TaSe2 (C2/m)
functional: PET-OMAD-S (machine-learned potential)
remark: doubtful: it includes the strain energy of another functional's geometry
formation energy: -0.83 eV per atom

NbPtS2Se2 (P2/m, monoclinic)
functional: r²SCAN+D3(BJ)
volume: 21.4 Å³ per atom

ordered Hf0.25Ti0.75O2 (C2/m, monoclinic), -1.6% strain applied along the [001] axis
functional: DFT-PBE
lattice constant a: 9.465 Å
lattice constant b: 6.093 Å
lattice constant c: 4.632 Å
density: 5.596 g/cm³
mean distance to the nearest neighbour: 1.974 Å
shortest distance from Ti to its first shell of neighbours: 1.952 Å

TaNbC2 (R-3m), -1.5% biaxial strain in the (0001) plane, other dimensions held
functional: DFT (LDA)
density of states within about 0.2 eV of the Fermi level: 0.322 states/eV per atom
mean Fermi velocity: 7.878 10⁵ m/s
mean in-plane stress, positive in tension: -13.01 GPa